Calculated properties

Cl-passivated Si(110), reaction GeH4(g) + Cl* → GeH3* + HCl(g) (exchange with a surface group; the two bonds swap partners) at a surface Si atom, 1.25 nm² supercell | ωB97M-V//r2SCAN+rVV10 with a CCSD(T) cluster correction (remark: not checked against measurements; includes the strain of a crowded layer) | activation barrier from the adsorbed state 3.68 eV | transition-state energy relative to the separated reactants 3.49 eV | ΔE‡_rev (adsorbed products) 0.72 eV
bare Re(0001) surface, etch step SF6(g) → 3 F (each on 1 Re) + SF3 (near the surface, with no covalent bond to it), where the SF3 is held as a cation (SF6 breaking its S-F bond), 1.05 nm² supercell | rev-vdW-DF2//r2SCAN+rVV10 (remark: not checked against measurements) | intrinsic activation energy (relative to the adsorbed reactant) 0.06 eV | transition-state energy relative to the separated reactants -0.14 eV | reverse barrier 2.85 eV | overall energy barrier (largest energy rise from any state to any later state) 0.06 eV
Cl/Si(001)-(2×1), Cl-covered everywhere but the reaction site, reaction C2H2(g) → C2H2* (addition to dangling bonds; one C atom bonds to each site) at the two atoms of one dimer (bare Ge and bare Ge), 2.36 nm² supercell | rev-vdW-DF2//r2SCAN+rVV10 (remark: r2SCAN+rVV10 missed its lab check on barriers) | activation barrier from the adsorbed state 0.23 eV | transition-state energy relative to the separated reactants -0.44 eV | reverse barrier 1.49 eV
zinc-blende ZnS(110), with one H2S for each top Zn, a third of them split into SH and H, reaction S-H* + HfCl4 → S-HfCl3* + HCl (first ligand exchange), 1.22 nm² cell | HSE06-D3(BJ)//r2SCAN+rVV10 (remark: r2SCAN+rVV10 missed its lab check on barriers) | activation barrier from the adsorbed state 0.74 eV | transition-state energy relative to the separated reactants -0.53 eV | ΔE‡_rev (adsorbed products) 0.03 eV | overall activation energy, largest rise from any state to a later one, with desorption included 0.93 eV
H-Ge(100) surface (2×1, 1 H on each dimer atom), etch step (*Ge)2(*GeH)GeF + HF(g) + H2O(g) → (*Ge)2GeF2 + *GeH2 + H2O(g) (HF breaking the Ge-Ge dimer bond, with H2O as the proton's relay), cell area 1.28 nm² | r2SCAN+rVV10 (remark: this method missed its lab check on barriers) | energy barrier from the adsorbed reactants to the transition state 1.23 eV | transition-state energy relative to the separated reactants 0.24 eV | ΔE‡_rev (adsorbed products → TS) 1.26 eV
amorphous WO3 with 4.1 OH per nm² (a model of tungsten's native oxide), reaction butanal → C4H7O* + H* (as an enolate), 1.46 nm² cell | r2SCAN+rVV10 (remark: this method missed its lab check on barriers; a lower path may exist; one patch of a glass that a learned potential made) | Ea from the adsorbed state 1.30 eV | transition-state energy relative to the separated reactants 0.22 eV
TiN(111) with a full monolayer of O at the next-layer N lattice sites and 1/3 ML H bonded to O, reaction Mo(cht)(CO)3 → Mo(cht)(CO)2* + CO (Mo(cht)(CO)3 = tricarbonyl(cycloheptatriene)molybdenum), surface cell area 0.93 nm² | optB88-vdW//r2SCAN+rVV10 (remark: r2SCAN+rVV10 missed its lab check on barriers; a higher saddle may lie on the way) | Ea from the adsorbed state 1.59 eV | transition-state energy relative to the separated reactants 0.53 eV
bare Cu(111) surface, reaction WCl5 → WCl4* + Cl*, surface cell area 0.88 nm² | r2SCAN+rVV10 (remark: this method missed its lab check on barriers) | Ea from the adsorbed state 0.23 eV | transition-state energy relative to the separated reactants -2.60 eV
methylated amorphous SiO2 with 2.8 Si-CH3/nm² and 1.4 OH/nm² (model of SiOCH), reaction O-H* + GeCl4 → O-GeCl3* + HCl, surface cell area 1.45 nm² | HSE06-D3(BJ)//r2SCAN+rVV10 (remark: r2SCAN+rVV10 missed its lab check on barriers; one patch of a glass that a learned potential made; the slab may have a lower form) | Ea from the adsorbed state 1.15 eV | transition-state energy relative to the separated reactants 0.54 eV
OH-terminated β-Ga2O3(010) with 5.8 terminal OH/nm² plus 5.8 bridging OH/nm², reaction O-H* + O-Sn(NMe2)3* → (O)2Sn(NMe2)2* + HNMe2 (later ligand exchange; following O-H* + Sn(NMe2)4 → O-Sn(NMe2)3* + HNMe2; the grafted Sn is bonded to one O and one OH of the surface), 1.37 nm² supercell | ωB97M-V//r2SCAN+rVV10 (remark: r2SCAN+rVV10 missed its lab check on barriers; a higher saddle may lie on the way) | ΔE‡ (from the start of the path) 0.35 eV | ΔE‡_rev (adsorbed products) 0.46 eV | overall activation energy, largest rise from any state to a later one, with desorption included 1.71 eV
a-Si3N4 with an areal density of 4.3 per nm² for NH2 and 4.3 per nm² for NH, reaction N-H* + MoO2Br2 → N-MoO2Br* + HBr, surface cell area 1.16 nm² | HSE06-D3(BJ)//r2SCAN+rVV10 (remark: r2SCAN+rVV10 missed its lab check on barriers; its edge-sharing tetrahedra may be unusually reactive; one patch of a glass that a learned potential made; the slab has a lower form) | Ea from the adsorbed state 0.52 eV | transition-state energy relative to the separated reactants -1.28 eV
fluorinated α-Al2O3(0001), with 15.3 F per nm², ligand transfer F* + HCl → Cl* + HF, which hands Cl to a top Al atom (originally bonded to 3 O and 3 F), 1.37 nm² cell | RPBE//r2SCAN+rVV10 (remark: r2SCAN+rVV10 missed its lab check on barriers; a lower path may exist) | intrinsic activation energy (relative to the adsorbed reactant) 3.71 eV | transition-state energy relative to the separated reactants 3.76 eV | barrier for the reverse step, starting from the adsorbed products 2.41 eV | overall energy barrier, desorption included (largest energy rise from any state to any later state) 3.76 eV
bare Ru(0001) surface, reaction C2H5S* → C2H4 + SH* at a full inhibitor layer of ethanethiol (bound by EtSH → C2H5S* + ½ H2; 6.3 per nm²), surface cell area 1.57 nm² | rev-vdW-DF2//r2SCAN+rVV10 (remark: r2SCAN+rVV10 missed its lab check on layers' densities and losses; a higher saddle may lie on the way; the path was followed in a higher electronic state; the saddle covers only part of the step) | energy barrier to reaction 1.58 eV
ZrSiO4 in the amorphous state, reaction Si-O + H2O → Si-OH + H-O of one molecule with one Si-O bond, at one typical 1.67 Å bond of the attacked SiO4 unit, leaving O shared by 1 Si and 2 Zr, its other bonds at 126° and 129° to this one | rev-vdW-DF2 on r2SCAN+rVV10 geometries (remark: barely checked against measurements; a learned potential made the glass; other bonds change too; probably about 0.2 eV too low, to judge by coupled cluster on molecules; the search is unsure in glasses with a metal; includes the molecule's move from another atom, where it may react more easily; the attacked bond doesn't fully break) | activation energy Ea from the lowest-energy pre-reaction state at the bond 2.10 eV
hydroxylated m-ZrO2(-111) with 4.5 bridging OH/nm², reaction HfCpCl3 → Hf(C5H5)Cl2* + Cl* (HfCpCl3 = trichloro(cyclopentadienyl)hafnium), surface cell area 1.33 nm² | r2SCAN+rVV10 (remark: this method missed its lab check on barriers; includes a rearrangement of the surface) | Ea from the adsorbed state 0.79 eV
amorphous HfO2 with 6.7 OH/nm², reaction APTES → Si(OEt)2(C3H8N)* + OEt* (with further changes of bonds; APTES = (3-aminopropyl)triethoxysilane), surface cell area 1.19 nm² | ωB97M-V//r2SCAN+rVV10 (remark: r2SCAN+rVV10 missed its lab check on barriers; a lower path may exist; one patch of a glass that a learned potential made) | Ea from the adsorbed state 0.83 eV | transition-state energy relative to the separated reactants -1.36 eV
clean Si(001)-(2×1) surface, reaction SiH2Cl2(g) → SiHCl2* + H* (dissociative adsorption; SiHCl2 goes to the Sn atom and H to the Si atom) at the two atoms of one dimer (bare Si and bare Sn), 2.36 nm² supercell | r2SCAN+rVV10 (remark: this method missed its lab check on barriers; the saddle covers only part of the step) | activation barrier from the adsorbed state 0.27 eV | transition-state energy relative to the separated reactants -0.27 eV
amorphous Ta2O5 with 4.7 OH per nm², reaction C3H9Si* + H2O → C3H10OSi + H* at a full inhibitor layer of (dimethylamino)trimethylsilane (bound by SiMe3(NMe2) + H* → SiC3H9* + C2H7N; 3.9 per nm²), 1.27 nm² cell | r2SCAN+rVV10 (remark: this method missed its lab check on layers' densities and losses; a higher saddle may lie on the way; one patch of a glass that a learned potential made; the slab has a lower form) | Ea from the adsorbed state 1.82 eV | transition-state energy relative to the separated reactants 1.03 eV
otherwise H-covered 4H-SiC(000-1), reaction SiH3CH3(g) → SiH2CH3* + H* (dissociative adsorption) at two neighbouring top atoms (bare C and bare C), 0.98 nm² supercell | HSE06-D3(BJ)//r2SCAN+rVV10 (remark: r2SCAN+rVV10 missed its lab check on barriers; a spin crossing wasn't calculated; its electronic state is in doubt) | activation barrier from the adsorbed state 0.33 eV | transition-state energy relative to the separated reactants -0.13 eV | reverse barrier 4.56 eV | overall activation energy, largest rise from any state to a later one 0.33 eV
H-terminated In0.5Ga0.5P(001)-(2×2), reaction AsH3(g) + H* → AsH2* + H2(g) (exchange with a surface group; the molecule's H atom bonds to the surface group's H atom, and the rest of the molecule stays on the surface) at a surface P atom, one H per dimer, 1.28 nm² cell | RPBE//r2SCAN+rVV10 (remark: not checked against measurements; one random arrangement of the alloy) | activation barrier from the adsorbed state 1.33 eV | transition-state energy relative to the separated reactants 1.48 eV | ΔE‡_rev (adsorbed products) 0.89 eV | overall activation energy, largest rise from any state to a later one, with desorption included 1.48 eV
fluorinated bixbyite In2O3(111) at a bridging F coverage of 3.4 nm⁻², etch step HF(g) → F (on 1 In) + H (on 1 O) (HF splitting its H-F bond, starting over In and O), cell area 1.78 nm² | r2SCAN+rVV10 (remark: not checked against measurements; no saddle was found; the barrier from the intact adsorbed state is unknown) | E_act (measured from the beginning of the reaction pathway) 0.00 eV
α-AlF3 (01-12) surface with one additional AlF3 unit on it, ligand transfer F* + SiCl3(CH3) → Cl* + SiFCl2(CH3), which hands Cl to the added Al atom (originally bonded to 5 F), 1.92 nm² supercell | RPBE//r2SCAN+rVV10 (remark: r2SCAN+rVV10 missed its lab check on barriers; a lower path may exist; the barrier may be largely the molecule's release from another site) | intrinsic activation energy (relative to the adsorbed reactant) 1.08 eV | transition-state energy relative to the separated reactants 1.39 eV | barrier for the reverse step, starting from the adsorbed products 1.60 eV | overall energy barrier, desorption included (largest energy rise from any state to any later state) 1.39 eV
fluorinated wz-ZnO(10-10), 11.9 F nm⁻², ligand transfer F* + SiCl4 → Cl* + SiFCl3, which hands Cl to a top Zn atom (originally bonded to 4 F and 1 O; already with 1 Cl in place of as many F), 1.34 nm² supercell | HSE06-D3(BJ)//r2SCAN+rVV10 (remark: r2SCAN+rVV10 missed its lab check on barriers; the surface is metastable, as it has a lower form) | intrinsic activation energy (relative to the adsorbed reactant) 0.60 eV | transition-state energy relative to the separated reactants 0.03 eV | barrier for the reverse step, starting from the adsorbed products 1.55 eV | overall energy barrier, desorption included (largest energy rise from any state to any later state) 0.60 eV
clean GaAs(001)-c(4×4)β, reaction Si2H6(g) → SiH3* + SiH3* (dissociative adsorption) at the two atoms of one dimer (bare As and bare As), the dimer is the middle one of its block, 1.28 nm² cell | HSE06-D3(BJ)//r2SCAN+rVV10 (remark: r2SCAN+rVV10 missed its lab check on barriers) | activation barrier from the adsorbed state 1.83 eV | transition-state energy relative to the separated reactants 1.26 eV | overall activation energy, largest rise from any state to a later one 1.83 eV
bare AlN(10-10), etch step CH2F2(g) → CH2 (on 1 N) + 2 F (each on 1 Al) (CH2F2 breaking its C-F bond), 0.93 nm² cell | HSE06-D3(BJ)//r2SCAN+rVV10 (remark: not checked against measurements) | energy barrier from the adsorbed reactants to the transition state 1.06 eV | transition-state energy relative to the separated reactants 0.19 eV | reverse barrier 5.67 eV
amorphous TiO2 with 4.1 OH per nm², carrying the product of O-H* + Ru(EtCp)2 → O-Ru(EtCp)* + EtCpH, reaction Ru(EtCp)* + H2 → RuH(EtCp)* + H* (with that H on an atom that held the fragment), 1.46 nm² cell | HSE06-D3(BJ)//r2SCAN+rVV10 (remark: not checked against measurements; includes a rearrangement of the surface; one patch of a glass that a learned potential made; the adsorbed molecule has a nearly broken bond) | Ea from the adsorbed state 0.61 eV
clean Si(001)-2×1, strained by −1.5% in its plane, reaction S (adatom) + Si (top layer) → S (top layer) + Si (adatom) (an adatom's exchange into the top layer), 2.29 nm² cell | RPBE//r2SCAN+rVV10 (remark: not checked against measurements; a bare dimer is flat rather than buckled in some state) | ΔE‡ 1.48 eV | reverse barrier 0.71 eV | overall activation energy, largest rise from any state to a later one 1.71 eV
bare W(110), reaction Si(nBu)(OH)3 → C4H11O3Si* + H* (by C-H scission; Si(nBu)(OH)3 = butyltrihydroxysilane), 1.13 nm² cell | optB88-vdW//r2SCAN+rVV10 (remark: r2SCAN+rVV10 missed its lab check on barriers; crowded by its periodic images; the adsorbed molecule has a nearly broken bond) | Ea from the adsorbed state 0.86 eV
amorphous Si36N22C28H54 (SiCN:H, [H] = 39 at.%), reaction Si-H + HBr → Si-Br + H2 of one molecule with one Si-H bond, bond with min. ETS among those tested | r2SCAN on r2SCAN+rVV10 geometries (remark: barely checked against measurements; the glass is a bond-switching model; probably about 0.2 eV too low, to judge by coupled cluster on molecules) | activation energy Ea from the lowest-energy pre-reaction state at the bond 0.71 eV
Pt(111) with 0.9 F/nm² on the terrace, etch step *PtF2 + *F → PtF3(g) (the Pt is an adatom, and takes F from the terrace), 1.07 nm² supercell | rev-vdW-DF2//r2SCAN+rVV10 (remark: not checked against measurements; its electronic state is in doubt) | kinetic barrier 0.61 eV | barrier for the reverse step, starting from the adsorbed products 0.98 eV
clean GaN(0001)-2×2 with Ga adatoms, reaction NH3(g) → NH2* + H* (dissociative adsorption; NH2 goes to the Ga rest atom and H to the Ga adatom) at an adatom and the nearest rest atom (bare Ga and bare Ga), 1.05 nm² cell | r2SCAN+rVV10 (remark: this method missed its lab check on barriers) | activation barrier from the adsorbed state 1.23 eV | transition-state energy relative to the separated reactants -0.62 eV | reverse barrier 0.75 eV
bare Mo(110), reaction SiMe2(NMe2)2 → SiMe2(NMe2)* + NMe2* (SiMe2(NMe2)2 = bis(dimethylamino)dimethylsilane), 1.12 nm² cell | RPBE//r2SCAN+rVV10 (remark: r2SCAN+rVV10 missed its lab check on barriers; crowded by its periodic images) | Ea from the adsorbed state 0.09 eV | transition-state energy relative to the separated reactants 0.93 eV